Simulation summary

## Ga₃Ni₆CoLi₂ [#164]
DFT (r2SCAN) results
maximum atomic magnetic moment μ_max: 1.96 μB
magnetisation μ_0M: 0.31 T
Fermi-level spin polarization magnitude: 4 %
magnetic energy difference ΔE = E_other − E_FM (lowest-energy other order): 5 meV per magnetic atom

## Y₃Gd₂CaNaO₅Br₂Cl₄ [#8]
hybrid DFT (HSE06) results
maximum atomic magnetic moment μ_max: 6.89 μB
magnetisation μ_0M: 0.00 T
magnetic energy difference ΔE = E_other − E_FM (lowest-energy other order): -22 meV per magnetic atom

## TcFe₂O₅ [#15]
r2SCAN+U results
maximum atomic magnetic moment μ_max: 3.86 μB
magnetisation μ_0M: 0.00 T
magnetic energy difference ΔE = E_other − E_FM (lowest-energy other order): -254 meV per magnetic atom

## La2Yb2Te5 [P21/m]
r2SCAN+rVV10 results
remark: the magnetic order is undecided
maximum atomic magnetic moment μ_max: 0.22 μB
magnetisation μ_0M: 0.01 T
Fermi-level spin polarization magnitude: 79 %
magnetic energy difference ΔE = E_other − E_FM (lowest-energy other order): 0.0 meV per magnetic atom

## Fe₄NaN₄ [#166]
DFT (r2SCAN) results
maximum atomic magnetic moment μ_max: 3.13 μB
magnetisation μ_0M: 0.00 T
Fermi-level spin polarization magnitude: 0.00 %
magnetic energy difference ΔE = E_other − E_FM (lowest-energy other order): -476 meV per magnetic atom

## YNiTiS5 [P3]
r2SCAN+rVV10 results
remark: the magnetic order is undecided
maximum atomic magnetic moment μ_max: 1.17 μB
magnetisation μ_0M: 0.01 T
Fermi-level spin polarization magnitude: 7 %
magnetic energy difference ΔE = E_other − E_FM (lowest-energy other order): 0.0 meV per magnetic atom

## AlPd₉Ni₂Te₂ [#123]
DFT (r2SCAN) results
remark: the magnetic order is undecided
maximum atomic magnetic moment μ_max: 1.29 μB
magnetisation μ_0M: 0.12 T
Fermi-level spin polarization magnitude: 2 %

## MoMn₂O₆ [#136]
r2SCAN+U results
maximum atomic magnetic moment μ_max: 3.34 μB
magnetisation μ_0M: 0.00 T
magnetic energy difference ΔE = E_other − E_FM (lowest-energy other order): -8.9 meV per magnetic atom

## SnAgCoGe₂ [#1]
DFT (r2SCAN) results
maximum atomic magnetic moment μ_max: 1.06 μB
magnetisation μ_0M: 0.00 T
Fermi-level spin polarization magnitude: 3 %
magnetic energy difference ΔE = E_other − E_FM (lowest-energy other order): -25 meV per magnetic atom

## half-Heusler PdTiSb
DFT (r2SCAN) results
remark: the magnetic order is undecided
maximum atomic magnetic moment μ_max: 0.89 μB
magnetisation μ_0M: 0.00 T
Fermi-level spin polarization magnitude: 0.00 %
magnetic energy difference ΔE = E_other − E_FM (lowest-energy other order): 0.0 meV per magnetic atom

## Zn₂VHf [#156]
DFT (r2SCAN) results
maximum atomic magnetic moment μ_max: 2.55 μB
magnetisation μ_0M: 0.00 T
Fermi-level spin polarization magnitude: 0.00 %

## V₂PdMgO₆ [#15]
r2SCAN+U results
maximum atomic magnetic moment μ_max: 0.73 μB
magnetisation μ_0M: 0.00 T
magnetic energy difference ΔE = E_other − E_FM (lowest-energy other order): -9 meV per magnetic atom

## MoMnO₄ [#9]
r2SCAN+U results
maximum atomic magnetic moment μ_max: 4.07 μB
magnetisation μ_0M: 0.00 T
magnetic energy difference ΔE = E_other − E_FM (lowest-energy other order): -9.3 meV per magnetic atom

## Co₂TaAs₃ [#187]
r2SCAN+rVV10 results
maximum atomic magnetic moment μ_max: 0.93 μB
magnetisation μ_0M: 0.00 T
Fermi-level spin polarization magnitude: 0.00 %
magnetic energy difference ΔE = E_other − E_FM (lowest-energy other order): -15 meV per magnetic atom

## V₉Co₃Ni₄B₁₈N₁₈Cl₃₂ [#156]
DFT (r2SCAN) results
remark: the magnetic order is undecided
maximum atomic magnetic moment μ_max: 2.63 μB
magnetisation μ_0M: 0.08 T
magnetic energy difference ΔE = E_other − E_FM (lowest-energy other order): -27 meV per magnetic atom

## Pr2Mn4GeSiC2 [Amm2]
DFT (r2SCAN) results
remark: 4f moments left out
maximum atomic magnetic moment μ_max: 2.62 μB
magnetisation μ_0M: 0.00 T
Fermi-level spin polarization magnitude: 0.00 %
magnetic energy difference ΔE = E_other − E_FM (lowest-energy other order): -100.6 meV per magnetic atom